- Al(CH3)Cl(ads) → AlCl(ads) + CH3(ads) on Al3Ti(110) with Al termination: rev-vdW-DF2 (remark: this method puts whole depositions too far uphill) reaction energy relative to isolated adsorbed species, without coadsorbate interactions 0.51 eV